[PBE+D3(BJ)] SbVS4 (P3m1), -3% biaxial strain in the (0001) plane, other dimensions held: average nearest-neighbor distance = 2.470 Å, minimum distance from Sb to its nearest neighbors = 2.561 Å, maximum distance from Sb to its first-shell neighbors = 2.562 Å